First-principles data

## non-crystalline InGaZnO₄, In atom (bonded to 5 O; 2.41 Å from the defect) at an O vacancy holding two H (charge +2; as one H on metal and a hydroxyl; the missing O was bonded to 2 Ga and 1 Zn; nearest metals Ga at 2.0 Å, Zn at 2.1 Å, Ga at 2.5 Å, Ga at 3.1 Å and In at 3.4 Å)
r²SCAN results
remark: such values missed their lab check, which had only other elements; a learned potential made the glass
quadrupole coupling C_Q of ¹¹⁵In: 192 MHz
field-gradient asymmetry η: 0.82